Computed values

Within PBEsol on HSE06 geometries, Be on Al's site next to Ge on Al's site in wurtzite AlN in P63mc (charge -1, spin 1/2, about Cs symmetry, nucleus: Al with 4 N at 1.89 to 1.91 Å, 2.94 Å from the atom with the most spin, mean of 2 alike, the higher in isotropic coupling's size of 2 such) (remark: this charge is never the stable one; the isotropic part lacks core polarization) is found to have a ²⁷Al Fermi contact coupling A_iso of -5.11 MHz and an axial part b of the aluminum-27 hyperfine interaction (A∥ = A_iso + 2b) of 1.46 MHz.
H at an interstitial site adjacent to a Ga substitutional on Al in α-aluminum(III) oxide in R-3c (charge 0, spin 1/2, about C3 symmetry, nucleus: Al with 6 O at 1.85 to 1.98 Å, 3.67 Å from the atom with the most spin, mean of 3 alike, the lower in isotropic coupling's size of 2 such) was studied in DD-PBE0 on HSE06 geometries (remark: this charge is never the stable one; the isotropic part lacks core polarization), where its ²⁷Al Fermi contact coupling A_iso equals 1.73 MHz and its axial part b of the aluminum-27 hyperfine interaction (A∥ = A_iso + 2b) equals 0.56 MHz.